First-principles data

| compound | symmetry | case | method | remark | result |
|---|---|---|---|---|---|
| Pd3 Zn1 | Pm-3m | - | r2SCAN | - | volume 15 Å³ per atom |
| Co5 Fe1 Ga4 | P4/mmm | - | r2SCAN | - | energy of the cheapest swap of two unlike atoms 0.39 eV |
| Ag15 Al16 Na1 Se24 Te8 | P1 | - | HSEsol | - | calculated band gap 2.2 eV |
| MoSi2-type Zr2Pd | I4/mmm | - | r2SCAN+rVV10 | - | bulk modulus 133 GPa |
| Tl2Te5 | C2/m | - | r2SCAN+rVV10 | - | bulk modulus 24 GPa |
| Fe7 O16 Si4 | P21/c | neutral vacant O site, under oxygen-rich conditions | r2SCAN | - | defect formation energy 4.3 eV |
| (301)-oriented Mg1 Rb2 Sn1 Te4 surface | I-42m | - | r2SCAN | may be polar | surface energy 0.3 J/m² |
| B2 Co1 Fe1 | Pmn21 | - | r2SCAN | - | volume 8 Å³ per atom |
| (0001)-oriented Co3 Fe1 Ni3 surface | P63/m | - | r2SCAN | - | adsorption energy of F by r2SCAN -0.78 eV |
| Mg1 O4 Sn1 Zn1 | P4122 | - | r2SCAN | - | mean surface energy of the equilibrium shape 1.46 J/m²; flatness of the equilibrium shape 1.02; elongation of the equilibrium shape 1; formation energy of a 5 nm particle -1.998 eV per atom |
| Ni4 Sr3 Zn4 | I-43m | - | r2SCAN | - | shear modulus 30 GPa; Young's modulus 80 GPa |
| (010)-oriented Ca1 I3 In1 surface | Cmcm | - | r2SCAN+rVV10 | - | ionization potential 5.7 eV |
| C3 Sc2 Ta2 | C2/m | - | r2SCAN | - | elongation of the equilibrium shape 1.1; flatness of the equilibrium shape 1.05; share of the equilibrium shape on its main form of face 62 %; mean surface energy of the equilibrium shape 1.895 J/m²; formation energy of a 5 nm particle -0.499 eV per atom; sphericity of the equilibrium shape 0.83 |
| MgGa2Te4 | I-4 | - | r2SCAN+rVV10 | - | density 4.99 g/cm³; energy above competing phases -5 meV/atom; cohesive energy 3.11 eV/atom |
| Zn7Be8OsS16 | P1 | - | HSE06 | - | calculated band gap 1.5 eV |
| Ag1 Al1 Cd2 Se4 | I-42m | - | r2SCAN | - | electronic permittivity by r2SCAN 6.29 |
| (100)-oriented Be1 Cd1 P4 Si2 surface | I-4 | - | DD-RSH-CAM, as a correction to r2SCAN | - | electron affinity by DD-RSH-CAM 3.72 eV; ionisation energy by DD-RSH-CAM at the most stable face 5.80 eV |
| F10 O2 Te2 Xe1 | P21/c | Ta replacing Te | the study of a defect in HSE06 (with r2SCAN+rVV10's lattice and size correction) | - | defect's acceptor level by HSE06, above the valence-band top 1.98 eV; defect's deepest level by HSE06, from the nearer band edge 1.98 eV |
| Ba2Sc2O5 | Pbam | ion: Cu, by: interstitial, directions: 1 | r2SCAN (on a learned potential's structures, which DFT didn't relax again where its forces were small, with any size correction from that potential's own relaxations) | - | migration barrier for interstitial Cu along the easiest path 1.682 eV |
| AgBiO2 | P21/m | - | r2SCAN+D4 | - | energy of formation -0.9 eV per atom |
| TiNb2C2 | R-3m | - | r2SCAN+rVV10 | - | volume 12 Å³ per atom |
| (100)-oriented O3 Pb1 Zr1 surface | Amm2 | - | the study of adsorption in HSE06 (starting from r2SCAN's structures) | - | adsorption energy of H by HSE06 0.02 eV |
| B1 Ni1 Ta1 | Cmcm | - | r2SCAN | - | volume 11 Å³ per atom |
| (100)-oriented A15 Mo3Sn surface | - | - | r2SCAN+rVV10 | - | surface energy 2.4 J/m² |